crystal & symmetry & functional & remark & result \\
\hline
CaLiSb & #62 & r²SCAN & - & hole effective mass in the heaviest direction 0.71 m0; separation ΔE between the top valence band and the next lower band at the hole band edge 0.19 eV; minimum energy separation to the next conduction band for states near the CBM 0.00 eV; smallest energy separation to the next band among states near the valence band maximum 0.12 eV; energy separation between the CBM and the opposite-spin conduction band edge 0.00 eV; magnitude of the exchange splitting of the valence band edge 0.00 eV \\
delafossite InCuO$_{2}$ & - & r²SCAN & - & hole effective mass in the heaviest direction 11.24 m0; separation ΔE between the top valence band and the next lower band at the hole band edge 0.73 eV; minimum same-k energy spacing from the lowest conduction band to the next near the conduction band minimum 3.65 eV; smallest energy separation to the next band among states near the valence band maximum 0.31 eV \\
K2GeO3 & Cmc21 & r²SCAN & - & hole effective mass in the heaviest direction 37.759 m0; separation ΔE between the top valence band and the next lower band at the hole band edge 0.07 eV \\
PdRb$_{2}$I$_{2}$Br$_{4}$ & #139 & r2SCAN+rVV10 & - & hole effective mass in the heaviest direction 1.133 m0; separation ΔE between the top valence band and the next lower band at the hole band edge 0.00 eV; maximum electron or hole effective mass over all directions 1.24 m0; heavier of the conduction- and valence-band DOS masses 4.08 m0 \\
SnMgO$_{3}$ & #161 & r²SCAN & - & hole effective mass in the heaviest direction 3.05 m0; separation ΔE between the top valence band and the next lower band at the hole band edge 0.20 eV; minimum same-k energy spacing from the lowest conduction band to the next near the conduction band minimum 3.85 eV; smallest energy separation to the next band among states near the valence band maximum 0.00 eV \\
schafarzikite-type MnSb$_{2}$O$_{4}$ & - & r²SCAN & or more & hole effective mass in the heaviest direction 50 m0 \\
BaKP & #216 & r2SCAN+rVV10 & - & hole effective mass in the heaviest direction 1.71 m0; separation ΔE between the top valence band and the next lower band at the hole band edge 0.00 eV; minimum energy separation to the next conduction band for states near the CBM 1.25 eV; smallest energy separation to the next band among states near the valence band maximum 0.00 eV; hole Fermi surface complexity factor 12.5 \\
AuCl & #67 & r²SCAN & - & hole effective mass in the heaviest direction 1.39 m0; separation ΔE between the top valence band and the next lower band at the hole band edge 1.23 eV; minimum energy separation to the next conduction band for states near the CBM 1.26 eV; smallest energy separation to the next band among states near the valence band maximum 1.16 eV; m*$_{max}$ (electrons and holes, all directions, r²SCAN) 1.87 m0; larger of the electron and hole density-of-states effective masses (r2SCAN) 1.51 m0 \\
InZn$_{2}$CuSe$_{4}$ & #82 & r²SCAN & - & hole effective mass in the heaviest direction 0.91 m0; separation ΔE between the top valence band and the next lower band at the hole band edge 0.02 eV; minimum energy separation to the next conduction band for states near the CBM 1.77 eV; smallest energy separation to the next band among states near the valence band maximum 0.00 eV; heavier-carrier mean m* 0.89 m0 \\
InTlS$_{2}$ & #122 & r²SCAN & - & hole effective mass in the heaviest direction 1.00 m0; separation ΔE between the top valence band and the next lower band at the hole band edge 0.76 eV; minimum energy separation to the next conduction band for states near the CBM 0.28 eV; smallest energy separation to the next band among states near the valence band maximum 0.34 eV \\
BiTlCs$_{2}$I$_{6}$ & #148 & r2SCAN+rVV10 & - & hole effective mass in the heaviest direction 0.36 m0; separation ΔE between the top valence band and the next lower band at the hole band edge 0.98 eV; minimum energy separation to the next conduction band for states near the CBM 0.00 eV; smallest energy separation to the next band among states near the valence band maximum 0.86 eV; maximum electron or hole effective mass over all directions 0.46 m0; heavier of the conduction- and valence-band DOS masses 0.94 m0 \\
SbSBr & #62 & r2SCAN+rVV10 & - & hole effective mass in the heaviest direction 1.56 m0; separation ΔE between the top valence band and the next lower band at the hole band edge 0.35 eV; minimum energy separation to the next conduction band for states near the CBM 0.00 eV; smallest energy separation to the next band among states near the valence band maximum 0.19 eV; heavier-carrier mean m* 1.05 m0 \\
TaLiN$_{2}$ & #166 & r²SCAN & - & hole effective mass in the heaviest direction 0.85 m0; separation ΔE between the top valence band and the next lower band at the hole band edge 1.36 eV; minimum energy separation to the next conduction band for states near the CBM 3.11 eV; smallest energy separation to the next band among states near the valence band maximum 0.00 eV \\
Pb$_{2}$OSe & #59 & r2SCAN+rVV10 & - & hole effective mass in the heaviest direction 22.22 m0; separation ΔE between the top valence band and the next lower band at the hole band edge 0.52 eV; minimum energy separation to the next conduction band for states near the CBM 1.75 eV; smallest energy separation to the next band among states near the valence band maximum 0.32 eV; average in-plane electron effective mass 0.70 m0 \\
In$_{2}$HgSe$_{4}$ & #7 & r2SCAN+rVV10 & - & hole effective mass in the heaviest direction 1.42 m0; separation ΔE between the top valence band and the next lower band at the hole band edge 0.04 eV; minimum energy separation to the next conduction band for states near the CBM 0.84 eV; smallest energy separation to the next band among states near the valence band maximum 0.00 eV; heavier-carrier mean m* 1.24 m0 \\
Li2HfO3 & C2/m & r2SCAN+rVV10 & - & hole effective mass in the heaviest direction 4.00 m0; separation ΔE between the top valence band and the next lower band at the hole band edge 0.25 eV; minimum energy separation to the next conduction band for states near the CBM 0.74 eV; smallest energy separation to the next band among states near the valence band maximum 0.04 eV; energy separation between the CBM and the opposite-spin conduction band edge 0.00 eV; magnitude of the exchange splitting of the valence band edge 0.00 eV \\
Si$_{3}$AsP$_{2}$Cl$_{3}$ & #157 & r2SCAN+rVV10 & - & hole effective mass in the heaviest direction 0.86 m0; separation ΔE between the top valence band and the next lower band at the hole band edge 0.11 eV; minimum energy separation to the next conduction band for states near the CBM 0.37 eV; smallest energy separation to the next band among states near the valence band maximum 0.00 eV; limited electron density-of-states effective mass 1.94 m0 \\
perovskite ZrBaS$_{3}$ & - & r2SCAN+rVV10 & - & hole effective mass in the heaviest direction 1.81 m0; separation ΔE between the top valence band and the next lower band at the hole band edge 0.03 eV; minimum energy separation to the next conduction band for states near the CBM 0.02 eV; smallest energy separation to the next band among states near the valence band maximum 0.00 eV; energy separation between the CBM and the opposite-spin conduction band edge 0.00 eV; magnitude of the exchange splitting of the valence band edge 0.00 eV \\
Bi$_{2}$OS$_{2}$ & #129 & r2SCAN+rVV10 & - & hole effective mass in the heaviest direction 15.79 m0; separation ΔE between the top valence band and the next lower band at the hole band edge 0.14 eV; minimum energy separation to the next conduction band for states near the CBM 0.00 eV; smallest energy separation to the next band among states near the valence band maximum 0.00 eV; average in-plane hole effective mass 0.14 m0 \\
Pb2Si5N8 & Pmn21 & r²SCAN & - & hole effective mass in the heaviest direction 3.63 m0; separation ΔE between the top valence band and the next lower band at the hole band edge 0.23 eV; minimum energy separation to the next conduction band for states near the CBM 0.07 eV; smallest energy separation to the next band among states near the valence band maximum 0.00 eV; energy separation between the CBM and the opposite-spin conduction band edge 0.00 eV; magnitude of the exchange splitting of the valence band edge 0.00 eV \\
Sn$_{7}$HfBa$_{8}$O$_{24}$ & #166 & r²SCAN & - & hole effective mass in the heaviest direction 2.43 m0; separation ΔE between the top valence band and the next lower band at the hole band edge 0.00 eV; minimum energy separation to the next conduction band for states near the CBM 0.87 eV; smallest energy separation to the next band among states near the valence band maximum 0.00 eV; energy separation between the CBM and the opposite-spin conduction band edge 0.00 eV; magnitude of the exchange splitting of the valence band edge 0.00 eV \\
SrLiSb & #194 & r2SCAN+rVV10 & - & hole effective mass in the heaviest direction 0.803 m0; separation ΔE between the top valence band and the next lower band at the hole band edge 0.11 eV; limited electron density-of-states effective mass 1.19 m0 \\
CrS & P42/mmc & r²SCAN & - & hole effective mass in the heaviest direction 8.26 m0; separation ΔE between the top valence band and the next lower band at the hole band edge 0.15 eV; minimum energy separation to the next conduction band for states near the CBM 0.00 eV; smallest energy separation to the next band among states near the valence band maximum 0.00 eV \\
HfSeS$_{2}$ & #6 & r2SCAN+D4 & or more & hole effective mass in the heaviest direction 50 m0 \\
Co$_{2}$Ge$_{3}$Te$_{3}$ & #148 & r2SCAN+rVV10 & - & hole effective mass in the heaviest direction 0.19 m0; separation ΔE between the top valence band and the next lower band at the hole band edge 0.81 eV; minimum energy separation to the next conduction band for states near the CBM 0.00 eV; smallest energy separation to the next band among states near the valence band maximum 0.69 eV; n-type Fermi surface complexity factor N$_{v}$*K* 2.2 \\
scheelite-type BaMoO4 & I41/a & r²SCAN & - & hole effective mass in the heaviest direction 9.53 m0; separation ΔE between the top valence band and the next lower band at the hole band edge 0.00 eV; minimum energy separation to the next conduction band for states near the CBM 0.00 eV; smallest energy separation to the next band among states near the valence band maximum 0.00 eV \\
Ga$_{2}$PdCl$_{6}$ & #225 & r2SCAN+rVV10 & - & hole effective mass in the heaviest direction 2.11 m0; separation ΔE between the top valence band and the next lower band at the hole band edge 0.08 eV; minimum energy separation to the next conduction band for states near the CBM 1.02 eV; smallest energy separation to the next band among states near the valence band maximum 0.00 eV; maximum electron or hole effective mass over all directions 2.11 m0; heavier of the conduction- and valence-band DOS masses 10.69 m0 \\
CaMg5SbAs3 & P3m1 & r²SCAN & or more & hole effective mass in the heaviest direction 50 m0 \\
ZrThN$_{2}$S & #156 & r²SCAN & - & hole effective mass in the heaviest direction 0.96 m0; separation ΔE between the top valence band and the next lower band at the hole band edge 1.23 eV; minimum energy separation to the next conduction band for states near the CBM 1.56 eV; smallest energy separation to the next band among states near the valence band maximum 1.10 eV \\
Cr$_{2}$SeSCl$_{2}$ & #25 & r2SCAN+rVV10 & - & hole effective mass in the heaviest direction 10.63 m0; separation ΔE between the top valence band and the next lower band at the hole band edge 0.23 eV; minimum energy separation to the next conduction band for states near the CBM 0.01 eV; smallest energy separation to the next band among states near the valence band maximum 0.12 eV \\
TiCu$_{4}$Te$_{4}$ & #215 & r2SCAN+rVV10 & - & hole effective mass in the heaviest direction 0.81 m0; separation ΔE between the top valence band and the next lower band at the hole band edge 0.00 eV; minimum energy separation to the next conduction band for states near the CBM 0.02 eV; smallest energy separation to the next band among states near the valence band maximum 0.00 eV; n-type Fermi surface complexity factor N$_{v}$*K* 8.6 \\
GaCu$_{3}$Te$_{2}$I$_{2}$ & #115 & r2SCAN+rVV10 & - & hole effective mass in the heaviest direction 0.72 m0; separation ΔE between the top valence band and the next lower band at the hole band edge 0.00 eV; minimum energy separation to the next conduction band for states near the CBM 0.94 eV; smallest energy separation to the next band among states near the valence band maximum 0.00 eV \\